Li$_2$Ti$_4$O$_9$ (P$\bar{3}$c1); HSE; formation energy -3.02 eV/atom
NaNiGa2Al4 (P4/mmm); GGA-PBEsol; formation energy -0.24 eV/atom
Cu$_3$AlTe$_2$I$_2$ (P$\bar{4}$m2); r²SCAN; formation energy -0.31 eV/atom
Ca2RuPdH6 (Fm-3m); r²SCAN; formation energy -0.60 eV/atom
CaAs2O6 (C2/c); r²SCAN; formation energy -1.86 eV/atom
BaSr$_7$Ac$_8$Ga$_8$Ti$_8$O$_{48}$ (F$\bar{4}$3m), spin-paired calculation; PBE0; formation energy -3.06 eV/atom
CuGeSi$_3$As$_3$ (Cm); r²SCAN; formation energy -0.03 eV/atom
cooperite (platinum monosulfide); r²SCAN; formation energy -0.52 eV/atom; vs experiment: formation enthalpy -81.6 kJ/mol (cooperite)
Ag3PSe4 (I-42m); HSE; formation energy -0.19 eV/atom
magnesium manganese(III) oxide (Pbcm); r2SCAN+U; formation energy -2.29 eV/atom
Mg$_2$GeSe$_3$ (Imm2); r2SCAN+rVV10; formation energy -1.01 eV/atom
Ga$_2$SnV$_4$O$_{10}$F$_2$ (Cm); r2SCAN+U; formation energy -2.38 eV/atom